formula  case  theory  spin population summed over all Mg atoms [electrons]  spin population summed over all N atoms [electrons]  spin population summed over all O atoms [electrons]
MgO  (N(O)–Va(O)) defect complex, q = 0, S = 1/2, approximately C_2v symmetry  DD-PBE0 on HSE06 geometries  0.75  0.05  0.20